Calculated properties

| compound | system | method | remark | result |
|---|---|---|---|---|
| gaseous AlCl(NEtMe) | name: chloro(ethylmethylamido)aluminium | binary-encounter-Bethe (BEB) theory on G0W0 levels//ωB97X-D3(BJ) | not checked against measurements | total electron-impact ionization cross section at 10 eV 0.460 Å²; total electron-impact ionization cross section at 12 eV 1.12 Å²; total electron-impact ionization cross section at 15 eV 3.22 Å²; total electron-impact ionization cross section at 20 eV 7.41 Å²; total electron-impact ionization cross section at 30 eV 13.1 Å²; total electron-impact ionization cross section at 50 eV 17.4 Å² |
| gaseous ReI2 | name: rhenium diiodide | binary-encounter-Bethe (BEB) theory on G0W0 levels//ωB97X-D3(BJ) | not checked against measurements | total electron-impact ionization cross section at 10 eV 0.298 Å²; total electron-impact ionization cross section at 12 eV 2.21 Å²; total electron-impact ionization cross section at 15 eV 5.70 Å²; total electron-impact ionization cross section at 20 eV 10.0 Å²; total electron-impact ionization cross section at 30 eV 14.7 Å²; total electron-impact ionization cross section at 50 eV 17.2 Å² |
| gaseous SbCl2 | name: antimony dichloride | binary-encounter-Bethe (BEB) theory on G0W0 levels//ωB97X-D3(BJ) | not checked against measurements | total electron-impact ionization cross section at 10 eV 0.215 Å²; total electron-impact ionization cross section at 12 eV 0.627 Å²; total electron-impact ionization cross section at 15 eV 2.48 Å²; total electron-impact ionization cross section at 20 eV 5.47 Å²; total electron-impact ionization cross section at 30 eV 9.12 Å²; total electron-impact ionization cross section at 50 eV 11.5 Å² |
| gaseous GeEtCl2 | name: dichloro(ethyl)germanium | binary-encounter-Bethe (BEB) theory on G0W0 levels//ωB97X-D3(BJ) | not checked against measurements | total electron-impact ionization cross section at 10 eV 0.126 Å²; total electron-impact ionization cross section at 12 eV 0.507 Å²; total electron-impact ionization cross section at 15 eV 2.54 Å²; total electron-impact ionization cross section at 20 eV 6.54 Å²; total electron-impact ionization cross section at 30 eV 11.9 Å²; total electron-impact ionization cross section at 50 eV 15.9 Å² |
| gaseous Nb(NtBu)Br3 | name: tribromo(tert-butylimido)niobium | binary-encounter-Bethe (BEB) theory on G0W0 levels//ωB97X-D3(BJ) | not checked against measurements | total electron-impact ionization cross section at 10 eV 0.0211 Å²; total electron-impact ionization cross section at 12 eV 1.20 Å²; total electron-impact ionization cross section at 15 eV 5.57 Å²; total electron-impact ionization cross section at 20 eV 13.1 Å²; total electron-impact ionization cross section at 30 eV 22.7 Å²; total electron-impact ionization cross section at 50 eV 29.8 Å² |
| gaseous BeS | name: beryllium monosulfide | binary-encounter-Bethe (BEB) theory on G0W0 levels//ωB97X-D3(BJ) | not checked against measurements | total electron-impact ionization cross section at 10 eV 0.390 Å²; total electron-impact ionization cross section at 12 eV 1.46 Å²; total electron-impact ionization cross section at 15 eV 3.03 Å²; total electron-impact ionization cross section at 20 eV 4.80 Å²; total electron-impact ionization cross section at 30 eV 6.72 Å²; total electron-impact ionization cross section at 50 eV 7.52 Å² |
| gaseous PtS2 | name: platinum disulfide | binary-encounter-Bethe (BEB) theory on G0W0 levels//ωB97X-D3(BJ) | not checked against measurements; spin-contaminated | total electron-impact ionization cross section at 10 eV 0.0479 Å²; total electron-impact ionization cross section at 12 eV 1.04 Å²; total electron-impact ionization cross section at 15 eV 3.21 Å²; total electron-impact ionization cross section at 20 eV 6.48 Å²; total electron-impact ionization cross section at 30 eV 10.6 Å²; total electron-impact ionization cross section at 50 eV 13.5 Å² |
| gaseous Pd(OH)2 | name: dihydroxopalladium | binary-encounter-Bethe (BEB) theory on Hartree-Fock orbitals with an ωB97M-V threshold | not checked against measurements; its ionization threshold is unsure | total electron-impact ionization cross section at 10 eV 0.00202 Å² |
| gaseous Nb(NtBu)(OH)3 | name: (tert-butylimido)trihydroxoniobium | binary-encounter-Bethe (BEB) theory on G0W0 levels//ωB97X-D3(BJ) | not checked against measurements | total electron-impact ionization cross section at 10 eV 0.108 Å²; total electron-impact ionization cross section at 12 eV 0.715 Å²; total electron-impact ionization cross section at 15 eV 3.17 Å²; total electron-impact ionization cross section at 20 eV 8.54 Å²; total electron-impact ionization cross section at 30 eV 16.2 Å²; total electron-impact ionization cross section at 50 eV 22.9 Å² |
| gaseous AuMe(N2) | name: (dinitrogen)(methyl)gold | binary-encounter-Bethe (BEB) theory on G0W0 levels//ωB97X-D3(BJ) | not checked against measurements | total electron-impact ionization cross section at 10 eV 0.139 Å²; total electron-impact ionization cross section at 12 eV 0.825 Å²; total electron-impact ionization cross section at 15 eV 2.47 Å²; total electron-impact ionization cross section at 20 eV 5.20 Å²; total electron-impact ionization cross section at 30 eV 9.21 Å²; total electron-impact ionization cross section at 50 eV 12.4 Å² |
| gaseous HfCl3(NEt2) | name: trichloro(diethylamido)hafnium | binary-encounter-Bethe (BEB) theory on G0W0 levels//ωB97X-D3(BJ) | not checked against measurements | total electron-impact ionization cross section at 10 eV 0.0924 Å²; total electron-impact ionization cross section at 12 eV 0.493 Å²; total electron-impact ionization cross section at 15 eV 3.69 Å²; total electron-impact ionization cross section at 20 eV 10.4 Å²; total electron-impact ionization cross section at 30 eV 19.5 Å²; total electron-impact ionization cross section at 50 eV 26.7 Å² |
| gaseous As(OMe)3 | name: trimethoxyarsine | binary-encounter-Bethe (BEB) theory on G0W0 levels//ωB97X-D3(BJ) | not checked against measurements | total electron-impact ionization cross section at 10 eV 0.0133 Å²; total electron-impact ionization cross section at 12 eV 0.498 Å²; total electron-impact ionization cross section at 15 eV 2.01 Å²; total electron-impact ionization cross section at 20 eV 5.68 Å²; total electron-impact ionization cross section at 30 eV 11.4 Å²; total electron-impact ionization cross section at 50 eV 16.5 Å² |
| gaseous TaFCl | name: chlorofluorotantalum | binary-encounter-Bethe (BEB) theory on G0W0 levels//ωB97X-D3(BJ) | not checked against measurements; a ground state's spin is unsure | total electron-impact ionization cross section at 10 eV 0.454 Å²; total electron-impact ionization cross section at 12 eV 1.04 Å²; total electron-impact ionization cross section at 15 eV 2.38 Å²; total electron-impact ionization cross section at 20 eV 4.66 Å²; total electron-impact ionization cross section at 30 eV 7.49 Å²; total electron-impact ionization cross section at 50 eV 9.56 Å² |
| gaseous RhMe(CO)3 | name: tricarbonyl(methyl)rhodium | binary-encounter-Bethe (BEB) theory on G0W0 levels//ωB97X-D3(BJ) | not checked against measurements | total electron-impact ionization cross section at 10 eV 0.373 Å²; total electron-impact ionization cross section at 12 eV 1.39 Å²; total electron-impact ionization cross section at 15 eV 3.03 Å²; total electron-impact ionization cross section at 20 eV 6.49 Å²; total electron-impact ionization cross section at 30 eV 12.2 Å²; total electron-impact ionization cross section at 50 eV 17.1 Å² |
| gaseous SnMe2(NH2)2 | name: diamidodimethyltin | binary-encounter-Bethe (BEB) theory on G0W0 levels//ωB97X-D3(BJ) | not checked against measurements | total electron-impact ionization cross section at 10 eV 0.146 Å²; total electron-impact ionization cross section at 12 eV 0.935 Å²; total electron-impact ionization cross section at 15 eV 2.68 Å²; total electron-impact ionization cross section at 20 eV 6.52 Å²; total electron-impact ionization cross section at 30 eV 11.7 Å²; total electron-impact ionization cross section at 50 eV 15.7 Å² |
| gaseous W(CO)4(PF3) | name: tetracarbonyl(trifluorophosphine)tungsten | binary-encounter-Bethe (BEB) theory on G0W0 levels//ωB97X-D3(BJ) | not checked against measurements | total electron-impact ionization cross section at 10 eV 0.840 Å²; total electron-impact ionization cross section at 12 eV 1.84 Å²; total electron-impact ionization cross section at 15 eV 3.24 Å²; total electron-impact ionization cross section at 20 eV 7.21 Å²; total electron-impact ionization cross section at 30 eV 14.4 Å²; total electron-impact ionization cross section at 50 eV 21.1 Å² |
| gaseous InCl(OH2) | name: aquachloroindium | binary-encounter-Bethe (BEB) theory on G0W0 levels//ωB97X-D3(BJ) | not checked against measurements | total electron-impact ionization cross section at 10 eV 0.167 Å²; total electron-impact ionization cross section at 12 eV 0.930 Å²; total electron-impact ionization cross section at 15 eV 2.49 Å²; total electron-impact ionization cross section at 20 eV 4.79 Å²; total electron-impact ionization cross section at 30 eV 7.80 Å²; total electron-impact ionization cross section at 50 eV 10.3 Å² |
| gaseous TiF2(NH2) | name: amidodifluorotitanium | binary-encounter-Bethe (BEB) theory on G0W0 levels//ωB97X-D3(BJ) | not checked against measurements | total electron-impact ionization cross section at 10 eV 0.0716 Å²; total electron-impact ionization cross section at 12 eV 0.303 Å²; total electron-impact ionization cross section at 15 eV 0.801 Å²; total electron-impact ionization cross section at 20 eV 2.48 Å²; total electron-impact ionization cross section at 30 eV 5.02 Å²; total electron-impact ionization cross section at 50 eV 7.47 Å² |
| gaseous BMe2(dmp) | name: (3-dimethylaminopropyl)dimethylborane | binary-encounter-Bethe (BEB) theory on G0W0 levels//ωB97X-D3(BJ) | not checked against measurements | total electron-impact ionization cross section at 10 eV 0.136 Å²; total electron-impact ionization cross section at 12 eV 0.914 Å²; total electron-impact ionization cross section at 15 eV 3.62 Å²; total electron-impact ionization cross section at 20 eV 9.48 Å²; total electron-impact ionization cross section at 30 eV 18.1 Å²; total electron-impact ionization cross section at 50 eV 24.8 Å² |
| gaseous WO2(NEt2)2 | name: bis(diethylamido)dioxotungsten | binary-encounter-Bethe (BEB) theory on Hartree-Fock orbitals with an ωB97M-V threshold | not checked against measurements | total electron-impact ionization cross section at 10 eV 0.303 Å²; total electron-impact ionization cross section at 12 eV 0.722 Å²; total electron-impact ionization cross section at 15 eV 2.44 Å²; total electron-impact ionization cross section at 20 eV 8.61 Å²; total electron-impact ionization cross section at 30 eV 18.7 Å²; total electron-impact ionization cross section at 50 eV 27.9 Å² |
| gaseous TeOCl | name: chlorooxotellurium | binary-encounter-Bethe (BEB) theory on G0W0 levels//ωB97X-D3(BJ) | not checked against measurements | total electron-impact ionization cross section at 10 eV 0.0718 Å²; total electron-impact ionization cross section at 12 eV 0.368 Å²; total electron-impact ionization cross section at 15 eV 1.64 Å²; total electron-impact ionization cross section at 20 eV 3.91 Å²; total electron-impact ionization cross section at 30 eV 6.90 Å²; total electron-impact ionization cross section at 50 eV 9.24 Å² |
| gaseous SeCl(NHtBu) | name: (tert-butylamido)chloroselenium | binary-encounter-Bethe (BEB) theory on G0W0 levels//ωB97X-D3(BJ) | not checked against measurements | total electron-impact ionization cross section at 10 eV 0.302 Å²; total electron-impact ionization cross section at 12 eV 1.12 Å²; total electron-impact ionization cross section at 15 eV 3.58 Å²; total electron-impact ionization cross section at 20 eV 8.61 Å²; total electron-impact ionization cross section at 30 eV 15.6 Å²; total electron-impact ionization cross section at 50 eV 21.0 Å² |
| gaseous SbCl3(OMe2) | name: trichloro(dimethyl ether)antimony | binary-encounter-Bethe (BEB) theory on Hartree-Fock orbitals with an ωB97M-V threshold | not checked against measurements | total electron-impact ionization cross section at 10 eV 0.00984 Å²; total electron-impact ionization cross section at 12 eV 0.356 Å²; total electron-impact ionization cross section at 15 eV 2.36 Å²; total electron-impact ionization cross section at 20 eV 6.95 Å²; total electron-impact ionization cross section at 30 eV 13.5 Å²; total electron-impact ionization cross section at 50 eV 18.9 Å² |
| gaseous GaHCl | name: chlorohydridogallium | binary-encounter-Bethe (BEB) theory on G0W0 levels//ωB97X-D3(BJ) | not checked against measurements | total electron-impact ionization cross section at 10 eV 0.149 Å²; total electron-impact ionization cross section at 12 eV 0.421 Å²; total electron-impact ionization cross section at 15 eV 1.56 Å²; total electron-impact ionization cross section at 20 eV 3.38 Å²; total electron-impact ionization cross section at 30 eV 5.52 Å²; total electron-impact ionization cross section at 50 eV 7.04 Å² |